{"formula": "Nb2CO", "sg": "P-6m2", "xc": "GGA-PBE", "lowest optical phonon at the zone centre (negative if imaginary) [cm⁻¹]": 187.1}
{"formula": "WZrN₂O₂", "sg": "No. 7", "xc": "PET-MAD-S 1.6 (machine-learned potential)", "lowest optical phonon at the zone centre (negative if imaginary) [cm⁻¹]": 124.4}
{"formula": "NiPd", "sg": "No. 12", "xc": "MACE-MPA-0 (machine-learned potential)", "lowest optical phonon at the zone centre (negative if imaginary) [cm⁻¹]": 87.16}
{"formula": "Ga2AlAs2Sb", "sg": "P3m1", "xc": "GGA-PBE", "lowest optical phonon at the zone centre (negative if imaginary) [cm⁻¹]": 45.36}
{"formula": "Sn₂SiGe₃", "sg": "No. 156", "xc": "PET-OMAD-S (machine-learned potential)", "lowest optical phonon at the zone centre (negative if imaginary) [cm⁻¹]": 37.80}
{"formula": "NiCoFe", "sg": "No. 156", "xc": "SevenNet-0 (machine-learned potential)", "lowest optical phonon at the zone centre (negative if imaginary) [cm⁻¹]": 78.04}
{"formula": "SnSi₂Ge₃", "sg": "No. 119", "xc": "GGA-PBE", "lowest optical phonon at the zone centre (negative if imaginary) [cm⁻¹]": 60.18}
{"formula": "WVGe₂Si₂", "sg": "No. 123", "xc": "GGA-PBEsol", "lowest optical phonon at the zone centre (negative if imaginary) [cm⁻¹]": 157.6}
{"formula": "Ru₂VY", "sg": "No. 123", "xc": "SevenNet-0 (machine-learned potential)", "lowest optical phonon at the zone centre (negative if imaginary) [cm⁻¹]": 94.77}
{"formula": "ordered Ga₀.₈Al₀.₂P", "sg": "No. 160", "xc": "GGA-PBEsol", "lowest optical phonon at the zone centre (negative if imaginary) [cm⁻¹]": 58.12}
{"formula": "TiNiCl₆", "sg": "No. 146", "xc": "MACE-MPA-0+D3(BJ) (machine-learned potential)", "lowest optical phonon at the zone centre (negative if imaginary) [cm⁻¹]": 95.16}
{"formula": "NiPtMo", "sg": "No. 44", "xc": "PET-OMat-S (machine-learned potential)", "lowest optical phonon at the zone centre (negative if imaginary) [cm⁻¹]": 129.9}
{"formula": "Lu₂PBi", "sg": "No. 166", "xc": "MACE-MPA-0 (machine-learned potential)", "lowest optical phonon at the zone centre (negative if imaginary) [cm⁻¹]": 87.95}
{"formula": "BiSbTe", "sg": "No. 156", "xc": "PET-MAD-S 1.6 (machine-learned potential)", "lowest optical phonon at the zone centre (negative if imaginary) [cm⁻¹]": 19.08}
{"formula": "Ga₂TiHfAs₂", "sg": "No. 5", "xc": "MACE-MPA-0 (machine-learned potential)", "lowest optical phonon at the zone centre (negative if imaginary) [cm⁻¹]": 53.77}
{"formula": "PdCo₂Fe", "sg": "No. 99", "xc": "PET-OMat-S (machine-learned potential)", "lowest optical phonon at the zone centre (negative if imaginary) [cm⁻¹]": 108.0}
{"formula": "CoAl2", "sg": "P2/m", "xc": "MACE-MPA-0 (machine-learned potential)", "lowest optical phonon at the zone centre (negative if imaginary) [cm⁻¹]": 105.4}
{"formula": "SnAuNi₂", "sg": "No. 225", "xc": "SevenNet-0 (machine-learned potential)", "lowest optical phonon at the zone centre (negative if imaginary) [cm⁻¹]": 111.8}
{"formula": "Ga3Al2P4As", "sg": "R3m", "xc": "GGA-PBE", "lowest optical phonon at the zone centre (negative if imaginary) [cm⁻¹]": 50.12}
{"formula": "InSc₂YN₄", "sg": "No. 139", "xc": "GGA-PBEsol", "lowest optical phonon at the zone centre (negative if imaginary) [cm⁻¹]": 115.9}
{"formula": "Ni₂Fe", "sg": "No. 47", "xc": "MACE-MPA-0 (machine-learned potential)", "lowest optical phonon at the zone centre (negative if imaginary) [cm⁻¹]": 96.82}
{"formula": "NiIrGe₂", "sg": "No. 31", "xc": "MACE-MPA-0 (machine-learned potential)", "lowest optical phonon at the zone centre (negative if imaginary) [cm⁻¹]": 74.34}
{"formula": "ordered In₀.₈Ga₀.₂P", "sg": "No. 44", "xc": "GGA-PBEsol", "lowest optical phonon at the zone centre (negative if imaginary) [cm⁻¹]": 56.06}
{"formula": "MnPbCl₂I₂", "sg": "No. 10", "xc": "PBE+D3(BJ)", "lowest optical phonon at the zone centre (negative if imaginary) [cm⁻¹]": 38.67}